Simulation summary

Calculations on a Ga2NiLa6(10-10) slab (P-62m) (terminated by half a layer of La2Ni over La) with DFT (r2SCAN) yield a WF of 2.99 eV.